First-principles data

CrNiC in Pnma, spin polarisation off by r2SCAN meta-GGA -> heat of formation 0.14 eV per atom
Ni$_{3}$Sn in I4/mmm by r2SCAN meta-GGA -> compression modulus 186 GPa
Cr$_{2}$SiO$_{4}$ (chromium(II) orthosilicate) in Fddd, (001) face by r2SCAN meta-GGA -> surface energy 1.04 J/m²
Rb$_{3}$KAl$_{4}$F$_{16}$ in P$\bar{4}$ by r2SCAN meta-GGA -> cell volume per atom 16.6 Å^3/atom
NiCr$_{2}$O$_{4}$ (nickel chromite) in Imma by r2SCAN+U -> shear modulus of elasticity 65 GPa, elastic modulus (E) 175 GPa
FeSi-type TcSi by r2SCAN meta-GGA -> net magnetic moment μ 0.00 Bohr magnetons per atom
TiW$_{3}$ in Fm$\bar{3}$m by r2SCAN+DMFT at 600 K with a fixed double counting -> minimum of the magnetic-ion character at the VBM and at the CBM (DMFT, 0 if gapless or if the gap is set by a wide band) 0.00 %
Co2Zn3Sb4 in C2/c by r2SCAN+rVV10 -> heat of formation -0.04 eV per atom